Nb3V8Ru (R3m); PET-MAD-S 1.6 (machine-learned potential); bulk modulus: 157 GPa